At the ωB97M-V//ωB97X-D3(BJ) level, the gas-phase dissociation SeCl(NEt2)⁺ → Se(NEt2) + Cl⁺ (remark: not checked against measurements; the ion is at best metastable) shows a dissociation energy (T = 0 K) of 7.58 eV.
According to ωB97M-V//ωB97X-D3(BJ), the gas-phase dissociation WCl5(OSiMe3)⁻ → WCl4(OSiMe3) + Cl⁻ (remark: not checked against measurements; far from the other functionals) has a dissociation energy (T = 0 K) of 2.42 eV.
At the ωB97M-V//ωB97X-D3(BJ) level, the gas-phase dissociation AsMe2(NiPr2)⁺ → AsMe2⁺ + NiPr2 (remark: not checked against measurements; the ion is at best metastable) shows a dissociation energy (T = 0 K) of 2.99 eV.
At the ωB97M-V//ωB97X-D3(BJ) level, the gas-phase dissociation PdCl2(tmeda)⁺ → PdCl2⁺ + tmeda (tmeda: tetramethylethylenediamine) (remark: not checked against measurements) shows a dissociation energy (T = 0 K) of 5.65 eV.
According to ωB97M-V//ωB97X-D3(BJ), the gas-phase dissociation Nb(SiMe3)F4⁺ (rearranged) → NbF4 + SiMe3⁺ (remark: not checked against measurements) has a dissociation energy (T = 0 K) of 1.13 eV.
At the ωB97M-V//ωB97X-D3(BJ) level, the gas-phase dissociation Mn(OH)(Me-amd)⁻ → Mn(OH) + Me-amd⁻ (Me-amd: N,N'-dimethylacetamidinato) (remark: not checked against measurements; spin-contaminated) shows a dissociation energy (T = 0 K) of 2.29 eV.
At the ωB97M-V//ωB97X-D3(BJ) level, the gas-phase dissociation YH(tBu)2⁻ (rearranged) → Y(tBu)2⁻ (rearranged) + H (remark: not checked against measurements) shows a dissociation energy (T = 0 K) of 2.82 eV.
According to ωB97M-V//ωB97X-D3(BJ), the gas-phase dissociation SeMe(NHtBu)⁺ → SeMe⁺ + NHtBu (remark: not checked against measurements; the ion is at best metastable) has a dissociation energy (T = 0 K) of 3.79 eV.
At the ωB97M-V//ωB97X-D3(BJ) level, the gas-phase dissociation MnEt(CO)4⁻ (rearranged) → Mn(CO)4⁻ + C2H5 (remark: not checked against measurements; far from the other functionals) shows a dissociation energy (T = 0 K) of 2.00 eV.
According to ωB97M-V//ωB97X-D3(BJ), the gas-phase dissociation Te(NEt2)(OH)⁻ → Te(OH) + NEt2⁻ (remark: not checked against measurements) has a dissociation energy (T = 0 K) of 1.88 eV.
According to ωB97M-V//ωB97X-D3(BJ), the gas-phase dissociation BMe3(NHMe2)⁺ → BMe3⁺ + HNMe2 (remark: not checked against measurements) has a dissociation energy (T = 0 K) of 2.33 eV.
At the ωB97M-V//ωB97X-D3(BJ) level, the gas-phase dissociation YCl2(NEt2)⁺ → YCl(NEt2) + Cl⁺ (remark: not checked against measurements) shows a dissociation energy (T = 0 K) of 10.87 eV.